Computed values

Q: What does PBEsol on HSE06 geometries give for Al on Ga's site next to interstitial F in wurtzite GaN [P63mc] (charge 0, spin 1/2, about Cs symmetry, nucleus: Ga with 4 N at 1.96 to 1.97 Å, 2.56 Å from the atom with the most spin) (remark: this charge is never the stable one; the isotropic part lacks core polarization)?
A: The isotropic ⁶⁹Ga hyperfine coupling a is -31.2 MHz and the axial ⁶⁹Ga hyperfine coupling b (A∥ = a + 2b) is 1.72 MHz.

Q: What does r2SCAN on HSE06 geometries give for the Li_Ga–N_O pair in beta-Ga2O3 (charge 0, spin 1/2, on the O site with 3 Ga at a mean 1.91 Å and the Ga site with 6 O at a mean 2.00 Å, about C1 symmetry, nucleus: Ga with 3 O at 1.80 to 1.85 Å and 1 N at 1.94 Å, 1.94 Å from the atom with the most spin) (remark: the isotropic part lacks core polarization; in a test radical the isotropic part was over 25% off the all-electron value)?
A: The isotropic ⁶⁹Ga hyperfine coupling a is -108 MHz and the axial ⁶⁹Ga hyperfine coupling b (A∥ = a + 2b) is 3.61 MHz.